{"compound": "CsRb3I2Br2", "space_group": "#139", "method": "DFT-LDA", "ΔE_f [eV/atom]": -1.9}